| crystal | space group | system | functional | result |
|---|---|---|---|---|
| Hf1 O8 Ti2 Zr1 | P422 | [110] axis strained uniaxially by -4.5% | GGA-PBEsol | energy relative to the unstrained cell 13.00 meV/atom; uniaxial stress, positive in tension -8.776 GPa |
| YSc2InN4 | I-4m2 | +1% biaxial strain in the (001) plane | PET-OMAD-S+D3(BJ) (machine-learned potential) | energy relative to the unstrained cell 2.814 meV/atom; mean in-plane stress, positive in tension 3.667 GPa |
| S1 Zn1 | P3m1 | (0001) plane strained biaxially by -1% | Stillinger-Weber (force field) | energy relative to the unstrained cell 1.447 meV/atom; mean in-plane stress, positive in tension -1.240 GPa |
| Sn4GeSi3 | Pmm2 | -2.4% biaxial strain in the (010) plane | PET-OMat-S (machine-learned potential) | energy relative to the unstrained cell 11.42 meV/atom; mean in-plane stress, positive in tension -2.658 GPa |
| Ba2 O6 Sn1 Ti1 | Fm-3m | (001) plane strained biaxially by +1% | PET-OMAD-S (machine-learned potential) | energy relative to the unstrained cell 2.491 meV/atom; mean in-plane stress, positive in tension 2.947 GPa |
| Cu3TaTe3Se | R3m | +1.2% biaxial strain in the (10-10) plane | PET-OMat-S+D3(BJ) (machine-learned potential) | energy relative to the unstrained cell 1.589 meV/atom; mean in-plane stress, positive in tension 0.840 GPa |
| Co2 Ni1 Ru1 Si8 | Pmmm | (001) plane strained biaxially by +1.5% | PET-OMat-S (machine-learned potential) | energy relative to the unstrained cell 3.359 meV/atom; mean in-plane stress, positive in tension 2.478 GPa |
| Cs2Pt3S2Se2 | Fmm2 | -3% uniaxial strain along [100] | SevenNet-l3i5 (machine-learned potential) | energy relative to the unstrained cell 2.133 meV/atom; uniaxial stress, positive in tension -0.703 GPa |